First-principles data

ZnTe (F-43m) with I on 6.25% of the Te sites (1.1×10²¹ cm⁻³), periodic array of neutral dopants, at the undoped r2SCAN+rVV10 lattice, no spin-orbit coupling by r²SCAN (remark: not checked against measurements) => valence-band shift ΔEv relative to the undoped crystal, aligned at the host cores -0.114 eV, retained spectral weight at the valence band maximum (VBM) 96 %, I contribution to the valence band maximum 2.1 %, CBM shift upon doping, with host-core alignment -0.112 eV, spectral weight retained by the conduction band edge 99 %, I contribution to the conduction band minimum 2.6 %
2H-WSe2 (P63/mmc) with Te on 6.25% of the Se sites (2.0×10²¹ cm⁻³), bulk layered crystal, periodic array of neutral dopants, at the undoped r2SCAN+rVV10 lattice, no spin-orbit coupling by TASK on r²SCAN+rVV10 geometries (remark: not checked against measurements) => valence-band shift ΔEv relative to the undoped crystal, aligned at the host cores 0.022 eV, retained spectral weight at the valence band maximum (VBM) 98 %, Te contribution to the valence band maximum 1.3 %, CBM shift upon doping, with host-core alignment -0.038 eV, spectral weight retained by the conduction band edge 98 %, Te contribution to the conduction band minimum 4.4 %
oxygen-doped GaSb (F-43m) with a dopant concentration of 5.5×10²⁰ atoms/cm³ (3.12% of the antimony replaced), periodic charge-neutral dopants, lattice of the undoped crystal from vdW-corrected r2SCAN (rVV10), site point group 3m, no spin-orbit coupling by TASK on r²SCAN geometries (remark: not checked against measurements; another form is close in energy, and other methods may prefer it; its carriers are neither clearly free nor bound) => valence-band shift ΔEv relative to the undoped crystal, aligned at the host cores -0.126 eV, retained spectral weight at the valence band maximum (VBM) 82 %, O contribution to the valence band maximum 1.2 %
diamond (Fd-3m) with B_C defects at a concentration of 1.4×10²¹ cm⁻³ (site fraction 0.781%), periodic neutral impurities, r2SCAN lattice of the undoped host, spin-orbit coupling neglected by HSE06 on r²SCAN geometries (remark: not checked against measurements) => valence-band shift ΔEv relative to the undoped crystal, aligned at the host cores 0.226 eV, retained spectral weight at the valence band maximum (VBM) 94 %, B contribution to the valence band maximum 3.2 %, CBM shift upon doping, with host-core alignment 0.063 eV, spectral weight retained by the conduction band edge 99 %, B contribution to the conduction band minimum 0.4 %
3C-SiC (space group F-43m) doped with 1.5×10²¹ cm⁻³ O occupying 3.12% of the Si sites, neutral dopants in a periodic supercell, undoped r2SCAN lattice parameters, C2v site symmetry, without SOC by r²SCAN (remark: not checked against measurements) => valence-band shift ΔEv relative to the undoped crystal, aligned at the host cores 0.004 eV, retained spectral weight at the valence band maximum (VBM) 88 %, O contribution to the valence band maximum 4.7 %, minority-minus-majority spin splitting of the valence band maximum (VBM) 0.040 eV, CBM shift upon doping, with host-core alignment 0.196 eV, spectral weight retained by the conduction band edge 90 %
4H-SiC (P63mc) doped with manganese to 3.0×10²¹ cm⁻³ (6.25% of the carbon sites), neutral dopants in a periodic supercell, hexagonal site with 4 Si neighbours, lattice fixed at the undoped host's r2SCAN values, site symmetry m, without spin-orbit coupling by LAK on r²SCAN geometries (remark: not checked against measurements; another form is close in energy, and other methods may prefer it) => valence-band shift ΔEv relative to the undoped crystal, aligned at the host cores -0.205 eV, retained spectral weight at the valence band maximum (VBM) 69 %, Mn contribution to the valence band maximum 4.8 %, minority-minus-majority spin splitting of the valence band maximum (VBM) -0.003 eV
CdTe (F-43m) with Li on 3.12% of the Cd sites (4.5×10²⁰ cm⁻³), periodic array of neutral dopants, at the undoped r2SCAN+rVV10 lattice, no spin-orbit coupling by TASK on r²SCAN geometries (remark: not checked against measurements) => valence-band shift ΔEv relative to the undoped crystal, aligned at the host cores 0.029 eV, retained spectral weight at the valence band maximum (VBM) 99 %, Li contribution to the valence band maximum 0.2 %, CBM shift upon doping, with host-core alignment 0.095 eV, spectral weight retained by the conduction band edge 97 %, Li contribution to the conduction band minimum 0.2 %
Hf-substituted Zn2SnO4 (P4122) (3.12% Zn-site substitution, [Hf] = 7.7×10²⁰ cm⁻³), periodically repeated neutral dopants, site with 6 O neighbors, r2SCAN lattice constants of the pristine host, no SOC by r²SCAN (remark: not checked against measurements) => valence-band shift ΔEv relative to the undoped crystal, aligned at the host cores -0.015 eV, retained spectral weight at the valence band maximum (VBM) 86 %, Hf contribution to the valence band maximum 0.0 %, CBM shift upon doping, with host-core alignment -0.057 eV, spectral weight retained by the conduction band edge 99 %, Hf contribution to the conduction band minimum 0.7 %
C-substituted GaAlAs2 (P-4m2, 6.25% of the As sublattice, dopant concentration 1.4×10²¹ cm⁻³), periodically doped ordered alloy, neutral impurities, r2SCAN cell parameters from before doping, excluding SOC by TASK on r²SCAN geometries (remark: not checked against measurements) => valence-band shift ΔEv relative to the undoped crystal, aligned at the host cores 0.098 eV, retained spectral weight at the valence band maximum (VBM) 96 %, C contribution to the valence band maximum 3.3 %, CBM shift upon doping, with host-core alignment 0.024 eV, spectral weight retained by the conduction band edge 96 %, C contribution to the conduction band minimum 2.0 %